First-principles data

Within r2SCAN+rVV10, NbSeO<sub>4</sub> in Cmm2, No. 35 is found to have a net spin moment of 0.00 μ_B/atom. Within r2SCAN+rVV10, Cu2Sn3SiN4 in P21 is found to have a net spin moment of 0.00 μ_B/atom. Within r²SCAN, Ti<sub>4</sub>BeB<sub>2</sub> in P2<sub>1</sub>/c, No. 14 is found to have a net spin moment of 0.00 μ_B/atom. Within r²SCAN, Ba<sub>4</sub>Sb<sub>2</sub>O<sub>9</sub> in P2<sub>1</sub>/c, No. 14 is found to have a net spin moment of 0.00 μ_B/atom. Within r2SCAN+rVV10, MgSe in I-43m, No. 217 is found to have a net spin moment of 0.00 μ_B/atom. Au2RuMoO6 in P21/m was studied in r2SCAN+U, where its net spin moment equals 0.00 μ_B/atom. Within r2SCAN+rVV10, NiCO<sub>3</sub>·5H<sub>2</sub>O in P-1, No. 2 is found to have a net spin moment of 0.00 μ_B/atom. Within r²SCAN, Li3MgTi6V2N12 in P-1 is found to have a net spin moment of 0.00 μ_B/atom. Within r2SCAN+rVV10, Fe2P-type Mn<sub>2</sub>P is found to have a net spin moment of 1.35 μ_B/atom. CaF<sub>2</sub> in P6/mmm, No. 191 was studied in r²SCAN, where its net spin moment equals 0.00 μ_B/atom. Within r²SCAN, AgMgF<sub>4</sub> in Cc, No. 9 is found to have a net spin moment of 0.00 μ_B/atom. Within r2SCAN+rVV10, SrC<sub>2</sub> in C2/m, No. 12 is found to have a net spin moment of 0.00 μ_B/atom.